SevenNet-0 (machine-learned potential) run on trigonal ordered WSe0.25Te1.75 (space group P3m1, #156), tungsten-site iron (site 2 of 4), sublattice concentration 1/12 (remark: doubtful: it includes the strain energy of another functional's geometry) finished: substitutional energy = 0.92 eV
MACE-MPA-0 (machine-learned potential) run on monoclinic Ge6Si (space group Cm, #8), silicon-site arsenic (site 2 of 2), sublattice concentration 1/6 finished: substitutional energy = -0.02 eV
DFT-r2SCAN run on trigonal NiS (space group P-3m1, #164), sulfur-site selenium, sublattice concentration 1/18 (remark: doubtful: it includes the strain energy of another functional's geometry) finished: substitutional energy = 0.29 eV
DFT-PBEsol run on rhombohedral Si4Ge3C (space group R3m, #160), silicon-site antimony (site 2 of 2), doped at 1 in 16, biaxially strained by +3% in the (111) plane finished: substitutional energy = 0.68 eV